DFT results

| Compound | Symmetry | Functional | Result |
|---|---|---|---|
| magnesium manganese nitride (MgMn4N5) | #166 | r2SCAN | D_calc 5.70 g/cc; decomposition energy (negative if stable) 17 meV/atom; cohesive energy 4.53 eV/atom; DOS(EF) 0.23 per eV per atom |
| CsPtGa2 intermetallic | #164 | r²SCAN+rVV10 | D_calc 6.52 g/cc; cohesive energy 3.68 eV/atom; DOS(EF) 0.514 per eV per atom |